crystal  system  functional  remark  mean polar displacement of Mg along a [Å]  mean polar displacement of Mg along b [Å]  mean polar displacement of Mg along c [Å]  ionic polarization from formal charges [μC/cm²]
Be-doped rock-salt MgO (2 Be replacing Mg in 16 formula units)  one quasi-random cell, (001) film clamped to the lattice of NbN, space group P1, pseudocubic axes a ≤ b  DFT-PBEsol  not checked against measurements; includes local shifts around the defects  0.041  0.041  0.017  21.2
Be-doped rock-salt MgO (4 Be replacing Mg in 16 formula units)  one quasi-random atomic arrangement, (111) film strained 0% along both in-plane directions, symmetry P1, pseudo-cubic axes a, b, c from shortest to longest  DFT-PBEsol  not checked against measurements; for one orientation of the dopants; includes local shifts around the defects  0.046  0.051  0.074  50.6
rock-salt MgO with 2 Be for Mg in 16 formula units  one quasi-random cell, (111) film at -2% biaxial strain, space group P1, pseudocubic axes a ≤ b ≤ c  DFT (LDA)  not checked against measurements; includes local shifts around the defects  0.006  0.022  0.022  16.5
Be-doped rock-salt MgO (1 Be replacing Mg in 16 formula units)  (111) film clamped to the lattice of VN, space group Cm, pseudocubic axes a ≤ b ≤ c  DFT-PBEsol  not checked against measurements; includes local shifts around the defects  0.013  0.013  0.014  9.6
coherent, periodic multilayer of rock-salt-type MgO and BeO with layers parallel to (001)  layer thicknesses of 3 and 1 cation planes, no external stress, P21 phase, pseudocubic a ≤ b  r2SCAN+rVV10  not checked against measurements; functionals give different space groups  0.000  0.074  0.000  27.7
Be-doped rock-salt MgO (1 Be replacing Mg in 16 formula units)  (111) film at -2% biaxial strain, space group Cm, pseudocubic axes a ≤ b ≤ c  DFT (LDA)  not checked against measurements; includes local shifts around the defects  0.013  0.013  0.014  9.5
coherent, periodic multilayer of rock-salt-type MgO and BeO with layers parallel to (110)  7 and 1 cation planes in turn, stress-free, space group Pm, pseudocubic axes a ≤ b  r2SCAN+rVV10  not checked against measurements  0.012  0.012  0.055  26.1
rock-salt MgO with 4 Be for Mg in 16 formula units  one quasi-random cell, (111) film clamped to the lattice of NbN, space group P1, pseudocubic axes a ≤ b ≤ c  DFT-PBEsol  not checked against measurements; the rock-salt cell is probably only metastable; the rock-salt cell is far from its ideal form; for one orientation of the dopants; includes local shifts around the defects  0.099  0.092  0.127  26.0
rock-salt MgO with 1 Be for Mg in 16 formula units  (001) film clamped to the lattice of TiN, space group Cm, pseudocubic axes a ≤ b  DFT (LDA)  not checked against measurements; includes local shifts around the defects  0.018  0.018  0.015  10.9
coherent, periodic multilayer of rock-salt-type MgO and BeO with layers parallel to (001)  layer thicknesses of 1 and 1 cation planes, no external stress, P21 phase, pseudocubic a ≤ b  r2SCAN+rVV10  not checked against measurements; the rock-salt cell is probably only metastable  0.155  0.000  0.000  57.5
Be-doped rock-salt MgO (6 Be replacing Mg in 16 formula units)  lowest-energy configuration found, zero stress, space group P1, pseudocubic axes with a ≤ b ≤ c  r2SCAN+rVV10  not checked against measurements; the rock-salt cell is probably only metastable; the rock-salt cell is far from its ideal form; includes local shifts around the defects  0.219  0.216  0.089  17.3